Compound	System	Theory	Remark	Ejection angle from the surface normal as the H clears the surface [degrees]	Lateral translational energy of H upon detachment from the surface [eV]	E_kin of the slab at the instant the ejected H clears the surface [eV]	Δr_max of the slab atoms as the ejected H comes clear [Å]
rearranged amorphous SiO2 with OH, then modified by adding 0.7 HCl per nm²	recoil ejection of H from the surface, kick along the outward normal to the H atom and not to its ligands, which has 1 H-Cl bond to the surface or its ligands and lies 0.71 Å below the highest atom, 1.45 nm² cell at 0 K, one trajectory after a recoil of 6.091 eV	r²SCAN molecular dynamics	a learned potential made the glass	68	1.11	0.19	0.13